Simulation summary

gaseous MoO2Br, name: bromodioxomolybdenum by ωB97X-D3(BJ) → ZPE 0.188 eV
zincblende CdS, point defect As$_{S}$ by r2SCAN with HSE06 band edges (remark: a charge may not be stable; this method missed its lab check) → maximum stable charge state, q$_{max}$ 3 e
water-induced Ge–H scission in Ge(OH)$_{3}$-H under aqueous conditions, associative mechanism, in pure water, 3 extra water molecules treated explicitly by ωB97M-V/C-PCM//B3LYP-D4 (remark: this method missed its lab check; the change with temperature is unreliable; ωB97M-V's barriers for Ge and SiGe are far above those from measured etch rates) → log10(k$_{Eyring}$/s⁻¹) per bond at 80 °C in pure water -9.7, log10(k$_{Eyring}$/s⁻¹) per bond at 160 °C in pure water -7.1
Mo(110) with adsorbed CH$_{2}$CHC by rev-vdW-DF2 → net atoms-in-molecules (AIM) charge of the adsorbate -1.23 e, adsorbate-induced work function change, one adsorbate per 1.12 nm² -0.25 eV, maximum harmonic vibrational wavenumber of the adsorbate 3029 cm^-1